* Ga2Al2PSb3 (R3m): GGA-PBEsol formation energy -0.1 eV/atom
* CuAgSr2S4 (C2/m): WC (remark: doubtful: it includes the strain energy of another functional's geometry) formation energy -1.0 eV/atom
* InAl3Ba2O8 (P3): GGA-PBEsol formation energy -2.7 eV/atom
* Nb2Ti6CN (Fm-3m): HSE formation energy -0.6 eV/atom
* MgSc3Ru2 (P4/mmm): r²SCAN formation energy -0.5 eV/atom
* NbMo3 (Fm-3m): PET-OMat-S (machine-learned potential) formation energy -0.1 eV/atom
* Nb6Al2InC3 (Cm): PET-MAD-S 1.6 (machine-learned potential) formation energy -0.6 eV/atom
* LuNa3Cl6 (R3): HSE formation energy -2.2 eV/atom
* Hf2Pd3Ag (P4mm): BEEF-vdW formation energy -0.6 eV/atom
* ordered Ta0.25Nb0.75As (C2): mBEEF (remark: doubtful: it includes the strain energy of another functional's geometry) formation energy -0.7 eV/atom
* Mo2Ti3Si2C7 (R3m): GGA-PBEsol formation energy 0.1 eV/atom
* CuAg4 (Immm): GGA-PBEsol formation energy 0.1 eV/atom
* Au2Pd3Ti (Cmmm): RPA@PBEsol (remark: doubtful: it includes the strain energy of another functional's geometry) formation energy -0.5 eV/atom
* Ge4PbC3 (P3m1): r²SCAN formation energy 0.8 eV/atom
* MgHfPtZn (F-43m): LDA formation energy -0.7 eV/atom
* PbSnGe2Si8 (P1): LDA (remark: doubtful: it includes the strain energy of another functional's geometry) formation energy 0.1 eV/atom
* Al2Zn6Mg3Li (R3m): GGA-PBEsol formation energy -0.1 eV/atom
* Mo3Ti (P4/mmm): RPA@r2SCAN formation energy -0.1 eV/atom
* ordered Si0.5Ge0.25Sn0.25 (Cm): r²SCAN formation energy 0.2 eV/atom
* ZnTlAlSeTe3 (P1): AM05 formation energy -0.3 eV/atom
* Y4O4I3Br (Cm): MACE-MPA-0+D3(BJ) (machine-learned potential) formation energy -3.0 eV/atom
* Li4KCsAsP (Pmm2): r²SCAN formation energy -0.7 eV/atom
* ZrHfCa2N4 (P2/m): MS-PBEl formation energy -1.5 eV/atom
* Sn2Ni3Cu2 (R-3m): r2SCAN+rVV10 formation energy 0.0 eV/atom
* Al2IrRu2Ti (Cmmm): LAK (remark: doubtful: it includes the strain energy of another functional's geometry) formation energy -1.0 eV/atom
* CaRbCsBr4 (I4mm): r²SCAN formation energy -2.3 eV/atom
* Mo2SSeTe2 (P3m1): HSE06+D3(BJ) formation energy -0.6 eV/atom
* Al2GaInLa (Cmcm): rev-vdW-DF2 formation energy -0.4 eV/atom
* B2 AlPd: MS2 formation energy -0.9 eV/atom [experiment: AlPd (phase not stated): formation enthalpy -180 kJ/mol]
* HgCu2SiSeTe3 (Cm): LDA formation energy -0.1 eV/atom
* CuNiZrSi2 (I-4m2): r²SCAN formation energy -0.7 eV/atom
* TaW3 (Immm): HSE formation energy -0.1 eV/atom